First-principles data

When ZnMg₃Cd₂O₆ (Cm, no. 8) is calculated with GGA-PBEsol, the conduction-band effective mass is 0.25 m₀.

We ran HSEsol on Na₂CsH₃ (100) (Immm, no. 71) (8.2 Å film) and found that its calculated bandgap is 3.75 eV.

We ran HSE on CuPt₂ (0001) (R-3m, no. 166) (13.2 Å film) and found that its calculated bandgap is 0.00 eV.

When Bi₂Sb₂Se₃Te₃ (P2/m, no. 10) is calculated with HSE06+D3, the unit-cell edge length a is 7.231 Å, the cell length b is 4.186 Å, the unit-cell edge length c is 10.39 Å, the volumetric mass density is 6.933 g/cc, the average nearest-neighbour interatomic distance is 2.900 Å and the interaxial angle β in the conventional cell is 102.6 °.

We ran HSE on Cu₂SiTe₄ (I-42m, no. 121) and found that its average DOS within approximately ±0.4 eV of the Fermi level is 0.511 states/eV per atom.

We ran r²SCAN on the N_O defect (site 3 of 4) in MoTiV₂O₈ (Cmm2, no. 35) (1 in 16) and found that its average DOS within approximately ±0.4 eV of the Fermi level is 0.330 states/eV per atom, its spin polarization around the Fermi energy is 90.04 %, its net spin magnetic moment per cell is 7 μB and its maximum atom-resolved spin moment is 1.395 μB.

When CuAg₄ (0001) (R-3m, no. 166) (11.4 Å film) is calculated with HSE12s, the electron work function is 4.39 eV.

We ran PBEsol+U on ScSr₂O₃Cl (P4/nmm, no. 129) and found that its calculated widest DOS gap near the Fermi level E_F is 3.845 eV and its calculated E_LUMO − E_HOMO is 3.845 eV.